Q: What does MACE-MPA-0 (machine-learned potential) give for NbAu [Cmme]?
A: The bulk elastic modulus is 156 GPa.

Q: What does PBEsol give for SnAg$_{2}$Ba [R$\bar{3}$m]?
A: The bulk elastic modulus is 43 GPa.

Task: estimate the PET-OMat-S (machine-learned potential) result for IrCuSiS$_{4}$ [Imma].
Answer: bulk elastic modulus 102 GPa

Q: What does N12 give for double perovskite LuNaCs$_{2}$Br$_{6}$?
A: The bulk elastic modulus is 15 GPa.